Computed values

Crystal  Symmetry  System  Method  Remark  Result
ordered Hf<sub>0.5</sub>Zr<sub>0.5</sub>O<sub>2</sub>  Pc  La<sub>Zr</sub>-V<sub>O</sub> associate, polar orthorhombic phase, Hf and Zr in alternate (001) planes, charge 0, spin 1/2, on the O site with 1 Hf and 2 Zr at a mean 2.11 Å, about C1 symmetry, nucleus: O with 2 Zr at 2.05 to 2.28 Å and 2 Hf at 2.13 to 2.25 Å, 5.48 Å from the atom with the most spin  HSE  -  isotropic ¹⁷O hyperfine coupling a -9.37 MHz; axial ¹⁷O hyperfine coupling b (A∥ = a + 2b) -1.66 MHz; quadrupole coupling eQVzz/h of ¹⁷O -1.09 MHz; field-gradient asymmetry η 0.15; net spin on the atom (in its Voronoi cell) 0.011 electrons; net s spin on the atom (in its PAW sphere) 0.001 electrons
baddeleyite-type hafnium(IV) oxide  -  La<sub>Hf</sub>-Zr<sub>Hf</sub> associate, charge +2, spin 3/2, about C1 symmetry, nucleus: O with 2 Hf at 2.05 to 2.11 Å, 1 O at 2.10 Å and 1 La at 2.34 Å, 6.03 Å from the atom with the most spin  PBEsol on HSE06 geometries  -  isotropic ¹⁷O hyperfine coupling a -12.0 MHz; axial ¹⁷O hyperfine coupling b (A∥ = a + 2b) -22.5 MHz; quadrupole coupling eQVzz/h of ¹⁷O -6.35 MHz; net spin on the atom (in its Voronoi cell) 0.419 electrons
α-Al2O3  R-3c  Ag on Al's site, charge 0, spin 1, about C3 symmetry, nucleus: O with 4 Al at 1.85 to 1.97 Å, 4.73 Å from the atom with the most spin, mean of 3 alike  r²SCAN on HSE06 geometries  in a test radical the isotropic part was over 25% off the all-electron value  isotropic ¹⁷O hyperfine coupling a -2.08 MHz; axial ¹⁷O hyperfine coupling b (A∥ = a + 2b) -1.25 MHz
monoclinic ZrO2  P21/c  Nb on Zr's site next to Y on Zr's site, charge +1, spin 1/2, about C1 symmetry, nucleus: O with 3 Zr at 2.07 to 2.19 Å, 2.68 Å from the atom with the most spin  DD-PBE0 on HSE06 geometries  -  isotropic ¹⁷O hyperfine coupling a -10.0 MHz; axial ¹⁷O hyperfine coupling b (A∥ = a + 2b) -12.0 MHz; quadrupole coupling eQVzz/h of ¹⁷O 1.03 MHz; net spin on the atom (in its Voronoi cell) 0.071 electrons
α-quartz SiO2  P3221  Zr on Si's site next to Zr on Si's site, charge -1, spin 1/2, about C1 symmetry, nucleus: O with 2 Zr at 1.93 to 1.98 Å, 1.98 Å from the atom with the most spin  DD-PBE0 on HSE06 geometries  a lower, rearranged state exists  isotropic ¹⁷O hyperfine coupling a -0.89 MHz; axial ¹⁷O hyperfine coupling b (A∥ = a + 2b) -10.4 MHz; net spin on the atom (in its Voronoi cell) 0.080 electrons